Calculated properties

PtZnGe2 (space group P-3m1) by PBE => atomic volume 18.8 Å^3/atom
MnAs (space group Pnma), -1.5% biaxial strain in the (001) plane, other dimensions held by PBEsol => net spin moment 0.78 Bohr magnetons per atom; vs measured: unstrained MnAs (NiAs type, P63/mmc): saturation moment per atom 1.7 μB
BaHf₂O₆Sr (space group P4/mmm), +0.8% equibiaxial strain in (110) by PET-OMAD-S (machine-learned potential) => atomic volume 14.2 Å^3/atom
HfSi$_{4}$C$_{5}$ (space group I$\bar{4}$) by GFN1-xTB (tight binding) (remark: doubtful) => hole effective mass (harmonic mean over directions) 5.906 m0